First-principles data

compound; space group; case; experimental value; functional; remark; result
monoclinic Si₃C; No. 11; -; -; MS2; -; DOS near E_F (about ±0.2 eV) 0.133 states/eV per atom
orthorhombic ordered Cs₀.₅Rb₀.₅Fe₂As₂; No. 65; -; -; PBEsol; -; "DOS at the Fermi level 0.907 states/eV per atom; spin polarization P close to the Fermi level -70.41 %; maximum local spin moment 0.904 Bohr magnetons"
orthorhombic ordered Ga₀.₅Al₀.₅As₀.₅Sb₀.₅; No. 24; -; -; r2SCAN; -; "directionally averaged hole effective mass (harmonic mean) 0.221 m₀; Voigt–Reuss–Hill shear modulus 38.83 GPa; modulus of elasticity (Hill average) 96.71 GPa; Poisson's ratio (Hill) 0.245; calculated Vickers hardness (empirical relation) 5.863 GPa"
cubic perovskite potassium zinc trifluoride; No. 221; uniaxial strain ∥ [001]: -2.4%; unstrained KZnF3 (cubic perovskite, Pm-3m): highest zone-centre phonon = 440 cm⁻¹ (highest of three infrared-active f1u modes, infrared absorption); PBE; without LO-TO splitting; highest phonon wavenumber at q = 0 (without LO–TO splitting) 437 1/cm
orthorhombic W₂MoTa; No. 47; cell parameters taken from TaNbW₂; -; WC; -; "DOS near E_F (about ±0.2 eV) 0.416 states/eV per atom; mean carrier speed at the Fermi energy 7.348 10⁵ m/s"
orthorhombic AlB₂N₃; No. 36; biaxially strained by -1.6% in the (010) plane; -; r2SCAN; -; "d_max from B to its first coordination shell 1.620 angstrom; out-of-plane strain normal to (010) 0.778 %"
zinc aluminate spinel; No. 227; biaxially strained by -1.5% in the (001) plane; -; revPBE; doubtful; directionally averaged hole effective mass (harmonic mean) 0.902 m₀
trigonal CuRhCs₄C₄; No. 164; -; -; PBEsol; -; directionally averaged hole effective mass (harmonic mean) 0.758 m₀
orthorhombic Ni₃Pt₃Fe₂; No. 65; uniaxial strain ∥ [010]: +3%; -; revTPSS; -; "DOS near E_F (about ±0.2 eV) 0.746 states/eV per atom; spin polarization P close to the Fermi level -56.14 %; maximum local spin moment 3.192 Bohr magnetons"
SnCdTe2; C2/m; on the lattice of SnGeTe2; -; HSE03; -; calculated band-gap energy 0.00 eV
cubic ordered Ge₂.₅Si₀.₅N₄; No. 216; uniaxial strain ∥ [111]: +4.5%; -; PBEsol; -; conduction-band effective mass 0.40 m₀
cubic ordered Hf₀.₅Zr₀.₅; No. 221; -; -; PBEsol; -; enthalpy of formation 0.12 eV/atom
CsAuCuCl3; Ama2; -0.8% uniaxial strain along [100]; -; PBE; -; "d_max from Cu to its first coordination shell 2.264 angstrom; strain averaged over the two transverse directions 0.180 %"
trigonal V₂CoBa₃O₉; No. 164; -; -; PBE+U; -; "cell parameter a 5.667 angstrom; c-axis length 6.968 angstrom"
trigonal WSiC₂; No. 156; (0001)-plane biaxial strain: -3%, cell clamped out of plane; -; PBE; -; "DOS near E_F (about ±0.2 eV) 0.404 states/eV per atom; E(ε) − E(0) 37.30 meV atom⁻¹; half-trace of the in-plane stress tensor (compression negative) -18.16 GPa"
orthorhombic Ru₂Ba₂N₃F₃; No. 42; -; -; PBE; -; enthalpy of formation -1.38 eV/atom